DFT results

crystal & space group & system & functional & remark & result \\
\hline
tetragonal Hg$_2$SeTe(110) surface & I$\bar{4}$2d, no. 122 & 9.0 Å thin film & r²SCAN & - & ionization energy 5.33 eV \\
tetragonal Mg$_5$S$_4$Se & I4/mmm, no. 139 & - & GGA-PBEsol & - & hole mass (harmonic mean over directions) 0.461 m_e; shear modulus (Hill average) 52.38 GPa; Young's modulus (Hill average) 127.6 GPa; elastic constant C11 145.1 GPa; elastic constant C12 41.35 GPa \\
tetragonal MnCoSi$_2$ & P4/mmm, no. 123 & $\mathrm{Co_{Si}}^{×}$ center, 32-atom supercell, referenced to the pure elements & PET-OMat-S (machine-learned potential) & - & formation energy 0.66 eV \\
orthorhombic ZrTaAu$_8$ & Cmmm, no. 65 & - & rev-vdW-DF2 & - & density of states within about 0.4 eV of the Fermi level 0.524 states/eV per atom \\
orthorhombic SrLaSi$_3$ & Cmcm, no. 63 & $\mathrm{Va_{Si}}^{×}$ center (site 2 of 3), 30 atoms/cell & r²SCAN+SOC & - & density of states within about 0.4 eV of the Fermi level 0.443 states/eV per atom \\
tetragonal CaRh$_2$GaGe(100) surface & I4mm, no. 107 & 10.4 Å thin film & GGA-PBEsol & - & work function 4.14 eV \\
tetragonal CrNi$_3$ & P4/mmm, no. 123 & $\mathrm{Pt_{Ni}}$ center (next to 12 Ni), on 1 of 27 sublattice sites & r²SCAN & - & density of states within about 0.4 eV of the Fermi level 1.344 states/eV per atom \\
monoclinic Zr$_6$B$_3$N$_2$ & C2/m, no. 12 & - & HSE06 & doubtful: it includes the strain energy of another functional's geometry & formation energy -1.06 eV per atom \\